At the one-shot HSE06 on r2SCAN+rVV10 orbitals and geometries level, a vacuum-separated ZrO2 (111) slab containing 3 cation layers and constructed from the monoclinic structure (space group P21/c) (zero adsorbate coverage) (remark: not checked against measurements; the k-mesh can miss a band edge) shows an average bulk-based EA of the two surfaces of 2.64 eV.
According to r2SCAN meta-GGA, an O atom (bonded to 4 Zn; 3.08 Å from the defect) at interstitial H (charge -1; as H on metal; nearest metals Zn at 1.6 Å, Zn at 1.8 Å, Zn at 1.9 Å, Zn at 3.3 Å and Zn at 3.4 Å) in amorphous gallium-zinc oxide (1:5 Ga:Zn) (remark: such values missed their lab check; a learned potential made the glass; usually not the lowest form at this charge) has a ¹⁷O NMR quadrupolar coupling parameter C_Q of 1.52 MHz and a quadrupolar asymmetry parameter η_Q of 0.50.